formula & system & functional & remark & result \\
\hline
interfacial Sb at coincident Mo(001)/TiN(001) & most stable site, one solute atom per 0.79 nm², matched at 8:9 surface cells, rotated by 45°, TiN strained by -0.7% and -0.7% & DFT (r2SCAN) & an idealized interface, with no sites tried inside the TiN & distance from the Sb solute to the nearest Mo atom 2.76 Å; distance from the Sb solute to the nearest Ti atom 2.80 Å; distance from the Sb solute to the nearest N atom 3.35 Å; Sb solute charge from Bader analysis -0.68 e; Voronoi polyhedral volume of the Sb solute atom 17.6 Å³ \\
CaTiO3 perovskite with combined La_Ca and K_Ca substitution (1 and 1 per 8 f.u.) & lowest arrangement found, stress-free, space group R3, pseudocubic axes a ≤ b ≤ c & DFT (PBEsol) & not checked against measurements; the perovskite cell's tilts and polarity may come from its cation order & mean bridging-anion bond angle between neighbouring octahedra 156.5 degrees \\